DFT (r2SCAN) predicts that Pb2CuMoO6 (lead copper molybdenum oxide) [C2/c] has an atomic volume of 17.5 Å³/atom.
DFT (r2SCAN) gives Sr2Rh intermetallic [Fm-3m] an atomic volume of 32.2 Å³/atom.